Calculated properties

TiO2 (titania) (P6222) by r2SCAN -> CBM effective mass 1.20 m_e [experiment: TiO2 (anatase, I41/amd): electron mass 1 m_e (approximate)]
GeSiO4 (I-4), -3% [100] uniaxial strain by PBEsol -> CBM effective mass 0.55 m_e